First-principles data

formula, case, functional, remark, interaction energy (1.8 Å apart) [eV], interaction energy (2 Å apart) [eV], interaction energy (2.2 Å apart) [eV], interaction energy (2.4 Å apart) [eV]
Rh + Bi system (two neutral atoms in free space), "lowest state found, referenced to the free atoms", scalar-relativistic MP2, "not checked against measurements; lacks spin-orbit coupling, which matters here; far from CCSD(T), as second order isn't enough", 4.448, -1.644, -3.801, -4.307